DFT results

Ir(111) with 0.25 ML of O in fcc hollows, (2×2), band of the Ru-C stretch of CH bonded to two C and Ru (one mode per cell) at the reacting site after the step RuCp2 → C10H9Ru* + H* (RuCp2 dissociates at a C-H bond of a ring), slab model with a cell area of 1.0 nm²; GGA-PBEsol (remark: such values missed their lab check in r2SCAN+rVV10; the product may have lower forms); band position (harmonic approximation) 437 1/cm
AlN, (B(Al) + Si(Al)) complex, charge 0, spin 1/2, about C1 symmetry, nucleus: Al with 4 N at 1.88 to 1.93 Å, 2.48 Å from the atom with the most spin; DD-PBE0 on HSE06 geometries (remark: the isotropic part lacks core polarization); isotropic ²⁷Al HFCC -10.5 MHz; ²⁷Al dipolar hyperfine coupling b (A∥ = a_iso + 2b) 5.72 MHz
a-InGaZnO (In:Ga:Zn = 2:3:1), In atom (bonded to 6 O at 2.11 to 2.40 Å), defect-free, melt-quenched sample 8; LAK on r2SCAN geometries (remark: such values missed their lab check, which had only other elements; a learned potential made the glass); C_Q(¹¹⁵In) 238 MHz
tetragonal GeO₂, (Al(Ge) + v(O)) complex, charge 0, spin 1/2, about C2v symmetry, nucleus: O with 3 Ge at 1.87 to 1.91 Å, 1.88 Å from the atom with the most spin, mean of 2 alike; DD-PBE0 on HSE06 geometries (remark: this charge is never the stable one); ¹⁷O Fermi contact term -24.5 MHz; axial component of the ¹⁷O hyperfine tensor, (A∥ − A_iso)/2 -4.17 MHz; CQ(¹⁷O) 8.31 MHz; integrated spin magnetization in the atom's Voronoi volume 0.026 electrons
bare anatase TiO2(101), surface Ti atom (bonded to 5 O, and to Cl of the adsorbate; 0.8 Å below the adsorbate-free surface's top heavy atom) beside reacted SiH2Cl2 (split into ClH2Si (on O and Ti) and Cl (on Ti)), coverage 0.86 per nm²; r2SCAN+rVV10 (remark: other products may be lower); distance from Ti to its nearest bonded O neighbour 1.82 Å; maximum Ti–O bond length 2.04 Å; surface–adsorbate Ti–Cl bond length 2.76 Å
hydroxylated α-cristobalite SiO₂(101) (single silanols, 4.9 OH/nm²), band of the Hf-O stretch of O bonded to Hf and Ti (mixed with the Hf-O stretch of OH bonded to Hf; one mode per cell) at the reacting site after the step Hf-O-H* + Ti(OMe)4 → Hf-O-Ti(OMe)3* + MeOH (earlier: HfCl4 binds at O-H and loses Cl as HCl, then H2O replaces the grafted group's Cl with OH, releasing HCl (three times)), slab model with a cell area of 1.6 nm²; r2SCAN+rVV10 (remark: such values missed their lab check in r2SCAN+rVV10; the product may have lower forms; less sure, as it couples to atoms that were held); band position (harmonic approximation) 489 1/cm; harmonic vibrational frequency upon H-to-D isotopic substitution 471 1/cm
titanium on the gallium site near the interface of a-Al₂O₃ on a-InGaZnO₄, site in the amorphous InGaZnO₄ film, 0.5 Å off interface 2, CN = 5 (O); HSE (remark: one site in one model; one charge is only metastable; the glass itself may hold the carrier; includes rebonding); Franck–Condon (vertical) transition level from charge 0 to +1, above Ev of a-InGaZnO₄ 2.10 eV; ionic relaxation energy in charge state +1 after a vertical transition from charge state 0 1.40 eV; ΔQ (+1/0) 8.7 amu^½ Å
GaN, (B(Ga) + Cd(Ga)) complex, charge -1, C1 symmetry, atom: the defect's B, with 4 N as neighbours; r²SCAN; ωE (stiffest axis, all other atoms clamped) 713 1/cm; Einstein wavenumber along the intermediate principal axis (all other atoms fixed) 603 1/cm; single-atom vibrational frequency in the softest direction with all other atoms frozen 576 1/cm
antipolar o-ZrO₂ (Pbca) with 12.5% of cation sites occupied by Al and 6.25% by W, zero external stress, random alloy modelled by one Zr₂₆Al₄W₂O₆₄ SQS; HSE06 on r2SCAN+rVV10 geometries (remark: not checked against measurements); calculated VBM–CBM gap (counting any defect levels) 3.49 eV
W₂N (I4₁/amd, tetragonal), freestanding 0.64-nm-thick (100)-oriented thin film, 3-monolayer film, J ∥ [001], 300 K; PBEsol + non-self-consistent spin-orbit coupling on rescaled r2SCAN geometries (remark: not checked against measurements); ballistic conductance per unit width G/W 4.02 G₀/nm; ballistic Landauer conductance per cross-sectional area G/A 0.486 ×10¹⁵ S/m²; bulk-normalized ballistic conductance per area 0.687; relative conductivity σ/σ_bulk (constant-τ approximation, same τ for both) 0.377
amorphous Si2N2O with 1.7 NH2, 3.4 OH and 3.4 NH per nm², etch step (*N)(*O)2Si(NH2) + HCl(g) → (*N)(*O)2SiCl + NH3(g) (HCl replacing NH2), at the Si that starts bonded to O at 1.63, O at 1.64, N at 1.71 and N at 1.72 Å, whose 1.71 Å bond breaks, 1.18 nm² cell; HSE06-D3(BJ)//r2SCAN+rVV10 (remark: one patch of a glass that a learned potential made; one site of one small amorphous model; the surface is metastable, as it has a lower form); calculated electronic gap of the starting thin slab model, counting surface states 5.19 eV; E_HOMO − E_vac of the slab before reaction -6.25 eV; energy of the lowest unoccupied state of the initial slab, referenced to vacuum -1.06 eV
a shorted capacitor of tetragonal (P4mm) PbZr0.5Ti0.5O3 (001) between O-ended IrO2(101) electrodes, 11 cation planes thick, ending in (Zr,Ti)O2, ordered alloy, rutile IrO2 strained to fit the film, abrupt single-domain model; PBEsol with a finer k-mesh on r2SCAN+rVV10 geometries (remark: the same calculation in HSE06 missed its lab check; the electrode is strained by up to 5.9%; an electrode reconstructed); electron barrier Φe at the interface with negative bound polarization charge 1.61 eV; n-type SBH (polarization into the interface) 0.57 eV; Schottky barrier for holes ΦBp (P away from the contact) 0.78 eV; hole barrier Φh at the interface with positive bound polarization charge 1.83 eV
non-crystalline Na₂Si₂O₅, reaction Na-O + H2 → Na-H + H-O of one molecule with one Na-O bond, at the bond with the most stable TS found; rev-vdW-DF2 on r2SCAN+rVV10 geometries (remark: barely checked against measurements; a learned potential made the glass; probably about 0.2 eV too low, to judge by coupled cluster on molecules; the search is unsure in glasses with a metal; the attacked bond doesn't fully break); E_act with respect to the molecule's most favorable state next to the bond 1.13 eV
4H-SiC, (Cl(C) + Ti(Si)) complex, 4H polytype, charge -1, spin 1, on the quasi-cubic site of C and the quasi-cubic site of Si, about Cs symmetry, nucleus: Ti with 4 C at 2.05 to 2.47 Å and 1 Cl at 2.37 Å, part of the defect and with the most spin; HSE; integrated spin magnetization in the atom's Voronoi volume 1.296 electrons; l = 0 projected spin population in the atom's PAW sphere 0.010 electrons; spin-up minus spin-down p occupation in the atom's PAW sphere 0.009 electrons; atomic d spin population ρd (PAW sphere) 1.167 electrons
a-InGaZnO (In:Ga:Zn = 5:1:3), O atom (of a hydroxyl; neighbours Ga at 1.87 Å (which has 4 O), In at 2.18 Å (5 O); H at 0.990 Å; 0.99 Å from the defect) at interstitial H (charge +1; as a hydroxyl; nearest metals In at 2.5 Å, Ga at 2.5 Å, Zn at 2.9 Å, In at 2.9 Å and In at 3.1 Å); HSE06 on r2SCAN geometries (remark: such values missed their lab check; a learned potential made the glass; includes a lasting rearrangement of the glass); ¹⁷O quadrupolar coupling constant C_Q 4.95 MHz; asymmetry parameter η of the electric field gradient tensor 0.74
ZnSe, As(Zn), q = +1, n_def = 1 × 10²⁰ cm⁻³, no scattering by free carriers; HSE06 (partly with r2SCAN force constants) + T-matrix and Boltzmann transport (remark: the same calculation in r2SCAN missed its lab check on dopants that give free carriers; the defect's scattering is probably a little low; from a small supercell, whose images affect the defect strongly); kL (T = 300 K, boundary scattering length 20 nm) 3.20 W/(m·K); kL (T = 300 K, boundary scattering length 100 nm) 5.36 W/(m·K); kL (T = 300 K, boundary scattering length 1000 nm) 7.73 W/(m·K)